DFT results

| compound | symmetry | system | method | remark | specific surface energy [J/m²] |
|---|---|---|---|---|---|
| Ba2IrO4 | I4/mmm | (100) surface, 8.0 Å film | SevenNet-0 (machine-learned potential) | - | 0.59 |
| ScInAl2N4 | C2/m | (010) surface, 7.6 Å film | r2SCAN | - | 2.52 |
| intermetallic Pt5Al | P4/mmm, tetragonal | (110)-oriented surface, 9.8 Å film | rev-vdW-DF2 | doubtful: it includes the strain energy of another functional's geometry | 2.07 |
| alpha-LiBi | - | (110)-oriented surface, 21.3 Å film | PBEsol | doubtful | 0.41 |
| lead cadmium tin telluride (Pb3CdSnTe5) | Cm, monoclinic | (010)-oriented surface, 4.5 Å film | HSE06 | - | 0.12 |
| intermetallic Ir3RhAl4 | I4/mmm, tetragonal | (100)-oriented surface, 6.3 Å film | r2SCAN+SOC | doubtful: it includes the strain energy of another functional's geometry | 2.13 |
| NbCuAl | I4mm | (110) surface, 8.1 Å film | PET-OMat-S (machine-learned potential) | - | 1.83 |
| ruthenium osmium telluride (RuOsTe4) | P2/m, monoclinic | (110)-oriented surface, 9.6 Å film | SG4 | doubtful: it includes the strain energy of another functional's geometry | 0.94 |
| intermetallic TiTaW | P3m1, trigonal | (11-20)-oriented surface, 4.5 Å film | EAM (force field) | - | 1.86 |
| intermetallic ReGa3 | P4_2/mnm, tetragonal | (100)-oriented surface, 6.5 Å film | PBEsol | - | 1.83 |
| SrPt2CuGa | I-4m2 | (100) surface, 6.3 Å film | r2SCAN+SOC | doubtful: it includes the strain energy of another functional's geometry | 1.11 |
| molybdenum ruthenium silicide (MoRu2Si) | P4/mmm, tetragonal | (110)-oriented surface, 6.0 Å film | r2SCAN+SOC | - | 2.58 |
| PdNiTe | Pnma | (010) surface, 7.5 Å film | PBEsol | - | 1.03 |
| sodium fluoride (NaF3) | R-3m, rhombohedral | (11-20)-oriented surface, 7.4 Å film | HSE06 | - | 0.23 |
| B1 Cs3 P2 | C2/c, monoclinic | (110)-oriented surface, 6.6 Å film | r2SCAN | - | 0.20 |
| lead tin sulfide (Pb3SnS4) | R-3m, rhombohedral | (10-10)-oriented surface, 6.0 Å film | PET-MAD-S 1.6 (machine-learned potential) | - | 0.36 |
| intermetallic SrMgPd2Ga | I-4m2, tetragonal | (100)-oriented surface, 8.4 Å film | HSE06 | doubtful: it includes the strain energy of another functional's geometry | 0.90 |
| Nb6WPt | I4/mmm | (100) surface, 4.6 Å film | SOGGA | doubtful: it includes the strain energy of another functional's geometry | 2.63 |
| intermetallic TiNbMo5 | Fmm2, orthorhombic | (100)-oriented surface, 7.9 Å film | r2SCAN+SOC | doubtful: it includes the strain energy of another functional's geometry | 3.11 |
| Nb3Rh | Fm-3m | (110) surface, 9.0 Å film | LDA | doubtful: it includes the strain energy of another functional's geometry | 2.56 |
| niobium vanadium antimonide (NbVSb4) | Cm, monoclinic | (010)-oriented surface, 7.2 Å film | HISS | doubtful: it includes the strain energy of another functional's geometry | 1.35 |
| Y3ZnGa2 | P4/mmm | (110) surface, 9.9 Å film | HSE06 | doubtful: it includes the strain energy of another functional's geometry | 1.12 |
| SrSnS2 | Pmn21 | (100) surface, 10.4 Å film | WC | doubtful: it includes the strain energy of another functional's geometry | 0.73 |
| RuIr | Pmma | (001) surface, 4.7 Å film | r2SCAN | - | 2.76 |